First-principles data

Within r2SCAN, Mg4CuGa5 (space group I4) is found to have a principal component of the electric field gradient at the magnesium site of -1.04 ×10²¹ V/m², a magnesium electric field gradient (EFG) asymmetry parameter of 0.96, a Mg quadrupolar coupling magnitude of 5.03 MHz, a Mg NQR frequency ν_NQR (highest line) of 1.34 MHz, a principal component of the electric field gradient at the copper site of -3.58 ×10²¹ V/m² and a copper electric field gradient (EFG) asymmetry parameter of 0.00.

Within r2SCAN, SrSnN (space group P4/nmm) is found to have a principal component of the electric field gradient at the strontium site of 1.82 ×10²¹ V/m², a strontium electric field gradient (EFG) asymmetry parameter of 0.00, a Sr quadrupolar coupling magnitude of 13.4 MHz, a Sr NQR frequency ν_NQR (highest line) of 2.24 MHz, a principal component of the electric field gradient at the tin site of -19.0 ×10²¹ V/m² and a tin electric field gradient (EFG) asymmetry parameter of 0.00.